First-principles data

Within PET-MAD-S 1.6 (machine-learned potential), silica in I4_1/amd is found to have an energy relative to the rutile phase of 74.52 meV/atom.